Compound & Space group & Method & Result \\
\hline
orthorhombic lead(II) oxide & #64 & r2SCAN with spin–orbit coupling & valence spin splitting 0.00 meV; valence spin splitting coefficient α 0.00 eV Å; conduction spin splitting 0.00 meV; conduction spin splitting coefficient α 0.00 eV Å \\
trigonal Na$_{2}$KCl$_{3}$ & #164 & r2SCAN with spin–orbit coupling & valence spin splitting 0.00 meV; valence spin splitting coefficient α 0.00 eV Å; conduction spin splitting 0.00 meV; conduction spin splitting coefficient α 0.00 eV Å \\
RbPb2F5 & Immm & r2SCAN with spin–orbit coupling & valence spin splitting 0.00 meV; valence spin splitting coefficient α 0.00 eV Å; conduction spin splitting 0.00 meV; conduction spin splitting coefficient α 0.00 eV Å \\
monoclinic C$_{4}$H$_{20}$N$_{4}$O$_{6}$P$_{2}$Zn & #14 & r2SCAN with spin–orbit coupling & valence spin splitting 0.00 meV; valence spin splitting coefficient α 0.00 eV Å; conduction spin splitting 0.00 meV; conduction spin splitting coefficient α 0.00 eV Å \\
trigonal CaRbSbCl$_{6}$ & #149 & r2SCAN with spin–orbit coupling & valence spin splitting 9 meV; conduction spin splitting 270 meV \\
triclinic C$_{3}$H$_{8}$N$_{10}$O & #2 & r2SCAN with spin–orbit coupling & valence spin splitting 0.00 meV; valence spin splitting coefficient α 0.00 eV Å; conduction spin splitting 0.00 meV; conduction spin splitting coefficient α 0.00 eV Å \\
trigonal ZnCuLaP$_{2}$ & #156 & r2SCAN with spin–orbit coupling & valence spin splitting 0.00 meV; conduction spin splitting 0.00 meV \\
monoclinic CdPb$_{2}$O$_{2}$IBr & #8 & r2SCAN with spin–orbit coupling & valence spin splitting 60 meV; valence spin splitting coefficient α 0.50 eV Å; conduction spin splitting 21 meV \\
rhombohedral Zr$_{3}$Tl$_{3}$LiS$_{8}$ & #166 & r2SCAN with spin–orbit coupling & valence spin splitting 0.00 meV; valence spin splitting coefficient α 0.00 eV Å; conduction spin splitting 0.00 meV; conduction spin splitting coefficient α 0.00 eV Å \\
monoclinic CuRbCsAs & #11 & r2SCAN with spin–orbit coupling & valence spin splitting 0.00 meV; valence spin splitting coefficient α 0.00 eV Å; conduction spin splitting 0.00 meV; conduction spin splitting coefficient α 0.00 eV Å \\
monoclinic AgAc$_{2}$SbO$_{6}$ & #12 & r2SCAN with spin–orbit coupling & valence spin splitting 0.00 meV; valence spin splitting coefficient α 0.00 eV Å; conduction spin splitting 0.00 meV; conduction spin splitting coefficient α 0.00 eV Å \\
monoclinic ruthenium tetraphosphide & #15 & r2SCAN with spin–orbit coupling & valence spin splitting 0.00 meV; valence spin splitting coefficient α 0.00 eV Å; conduction spin splitting 0.00 meV; conduction spin splitting coefficient α 0.00 eV Å \\
tetragonal MoY$_{2}$O$_{6}$ & #136 & r2SCAN with spin–orbit coupling & valence spin splitting 0.00 meV; valence spin splitting coefficient α 0.00 eV Å; conduction spin splitting 0.00 meV; conduction spin splitting coefficient α 0.00 eV Å \\
Tl3Zn2SnF9 & P-3m1 & r2SCAN with spin–orbit coupling & valence spin splitting 0.00 meV; valence spin splitting coefficient α 0.00 eV Å; conduction spin splitting 0.00 meV; conduction spin splitting coefficient α 0.00 eV Å \\
monoclinic TiAcCsO$_{4}$ & #11 & r2SCAN with spin–orbit coupling & valence spin splitting 0.00 meV; valence spin splitting coefficient α 0.00 eV Å; conduction spin splitting 0.00 meV; conduction spin splitting coefficient α 0.00 eV Å \\
Pb2MgUO6 & P21/c & r2SCAN with spin–orbit coupling & valence spin splitting 0.00 meV; valence spin splitting coefficient α 0.00 eV Å; conduction spin splitting 0.00 meV; conduction spin splitting coefficient α 0.00 eV Å \\